When Br1 Cl2 I3 Li6 [P1] is calculated with GGA-PBEsol, the static permittivity is 5.1.
We ran optB88-vdW on Ga1 Li1 S4 Zn2 [I-42m] (at 15 GPa) and found that its volume is 17.1 Å³/atom.